{"formula": "GaS", "sg": "R-3m", "case": "+2.4% uniaxial strain along [11-20], other dimensions held", "xc": "LDA", "energy relative to the unstrained cell [meV/atom]": 3.946, "uniaxial stress, positive in tension [GPa]": 2.581, "hole mass (harmonic mean over directions) [m_e]": 0.333}
{"formula": "GeS2", "sg": "P41212", "xc": "PBEsol", "mean electron mass [electron masses]": 0.62}
{"formula": "Cu2ZnSnSe2Te2", "sg": "C2", "case": "+2.25% uniaxial strain along [001]", "xc": "LDA", "calculated band gap [eV]": 0.00}
{"formula": "Cs₂Ru₄As₃P", "sg": "Amm2", "xc": "HSE06", "energy of formation [eV per atom]": -0.57}